r2SCAN+rVV10 predicts that the (110) surface plane of spinel MgY₂Se₄ (a half layer of YSe₂ termination above YMgSe₂) has a specific surface energy of 0.96 J/m².